Computed values

crystal	symmetry	case	functional	remark	result
tetragonal InGaN₂	P4̄m2	-2% [100] uniaxial strain	DFT (PBE)	-	volume 13.7 Å³/atom
tetragonal Ga₆InAlN₈	P4̄2m	under biaxial strain of -0.5% in the (001) plane	DFT (PBEsol)	-	strain energy per atom 0.484 meV/atom; average in-plane stress (tensile positive) -1.164 GPa
Heusler TiFe₂Sn	Fm3̄m	under biaxial strain of -0.8% in the (001) plane	rSCAN	-	strain energy per atom 2.134 meV/atom; average in-plane stress (tensile positive) -3.382 GPa
trigonal HgCdZnTe₃	P3m1	-	DFT (PBE)	-	ΔH_f -0.34 eV atom⁻¹
Ta2NbN3	Cm	-0.8% biaxial strain in the (001) plane	DFT (PBE)	-	volume 10.8 Å³/atom
rhombohedral HfFe₃	R3̄m	-	r2SCAN meta-GGA	-	electronic DOS in a window of about ±0.4 eV centered on the Fermi energy 0.887 states/eV per atom; degree of spin polarisation around E_F -49.09 %; maximum local spin moment 2.527 Bohr magnetons
MgCd3Zn2S6	P3m1	+1.5% uniaxial strain along [1-100]	DFT (PBE)	-	⟨ε_⊥⟩ -0.488 %
trigonal NbSn₃S₇Se	P3m1	-	DFT (PBEsol)	doubtful: it includes the strain energy of another functional's geometry	ΔH_f -0.36 eV atom⁻¹